Calculated properties

The Zn-Li pair (Zn(Ga)–Li(Zn)) in InGaZnO4 [P2/m, #10] (no cation disorder, lowest-energy defect geometry at each charge) was studied in DFT-HSE06 (remark: the supercell may bias an open shell's anisotropy; not checked against measurements), where its E_f(strained) − E_f(unstrained) for q = -1 at EF = E_VBM, hydrostatic ΔV/V0 = -1.5% equals 17 meV, its E_f(strained) − E_f(unstrained) for q = -1 at EF = E_VBM, hydrostatic ΔV/V0 = +1.5% equals -31 meV, its ΔE_form (-2% biaxial strain, (001) plane, q = -1, EF at VBM) equals 84 meV, its ΔE_form (+2% biaxial strain, (001) plane, q = -1, EF at VBM) equals -76 meV, its ΔE^f (q = -1, EF = Ev, σ ∥ [100], ε = -1%) equals 6 meV and its ΔE^f (q = -1, EF = Ev, σ ∥ [100], ε = +1%) equals -7 meV. Zn and Mo co-doped wurtzite AlN (37.5% and 12.5% of cation sites, respectively) (cell and ions relaxed to zero stress, single Al24Zn18Mo6N48 SQS cell) was studied in DFT (LDA) (remark: not checked against measurements; only r2SCAN+rVV10 found the lowest electronic state; an electronic state is unsure), where its unit-cell edge length a equals 3.173 Å and its unit-cell parameter c equals 5.057 Å. Ru(0001) with one Ru atom 4.2 Å below the surface replaced by W was studied in rev-vdW-DF2 (remark: this method missed its lab check on pure metals), where its substitution energy E_sub (W on the Ru site, elemental solid reference states) equals -0.20 eV. Within rev-vdW-DF2, the reaction Al(C2H5)2(acac)* → Al(C2H5)2* + acac* on Al/Ir-terminated IrAl(110) (acac: acetylacetonate) (remark: this method missed its lab check; the barrier may be far too high, as the path may not begin at the reactant's lowest pose) is found to have a TS energy vs. gas-phase reactant of -1.12 eV. The reaction aniline → NHPh* + H* (by N-H scission) on pristine NiSi(010) in the Pnma setting, where b is the smallest lattice parameter (lateral cell area 1.13 nm², under 10 Pa of gas) was studied in transition-state theory on r2SCAN+rVV10 (remark: this method missed its lab check on sticking probabilities; assumes that the H is carried off; the slab has a lower form), where its log10 of the site-normalized net reaction rate in s⁻¹ at 150 °C, with competing channels neglected equals 3.3, its log10 of the site-normalized net reaction rate in s⁻¹ at 250 °C, with competing channels neglected equals 4.3, its log10 of the site-normalized net reaction rate in s⁻¹ at 350 °C, with competing channels neglected equals 4.3 and its log10 of the site-normalized net reaction rate in s⁻¹ at 450 °C, with competing channels neglected equals 4.3. Within optB88-vdW//rev-vdW-DF2, the reaction WBr5(g) + 3/2 Si3H8(g) → WSi2(s) + 5/2 SiBr2(g) + 6 H2(g) (remark: this method missed its lab check, putting depositions too far uphill) is found to have a reaction energy (electronic) of -0.60 eV, a reaction free energy at 200 °C with each gas at 1 bar of -4.17 eV, a reaction free energy at 300 °C with each gas at 1 bar of -4.84 eV and a reaction free energy at 400 °C with each gas at 1 bar of -5.51 eV. isolated Sn atom on substrate-free 1H-MoTe2 single layer with a through-thickness Te divacancy, one Te atom missing from each face at the same lateral site (adatom at its adsorption site, supercell with 61 sheet atoms) was studied in r2SCAN+rVV10, where its top filled electronic level, measured from the vacuum level on the side where the atom sits equals -4.77 eV and its lowest unoccupied level relative to vacuum on the atom side equals -4.33 eV. Within ωB97M-V//ωB97X-D3(BJ), gaseous TiHF (name: fluorohydridotitanium) (remark: not checked against measurements; spin-contaminated) is found to have an EA_vert of 0.64 eV.